First-principles data

VTaO5 (Pm)
functional: DFT-r2SCAN
computed smallest direct gap: 1.544 eV

SnGe3O8 (C2/m), +1% biaxial strain in the (001) plane
functional: DFT-PBE
volume: 10.5 Å3/atom